{"formula": "Hf2SnS4Te2", "sg": "P3m1", "xc": "HSEsol", "calculated band gap [eV]": 0.00}
{"formula": "MnPtRuSn", "sg": "F-43m", "case": "4 GPa", "xc": "r²SCAN", "net spin moment [Bohr magnetons per atom]": 1.26}
{"formula": "C6H7NS3", "sg": "P21/m", "xc": "r²SCAN", "remark": "doubtful", "orientationally averaged effective hole mass (harmonic average) [m_e]": 1.897}
{"formula": "Cu2In2SnSb", "sg": "R3m", "xc": "MACE-MPA-0 (machine-learned potential)", "bulk modulus [GPa]": 55}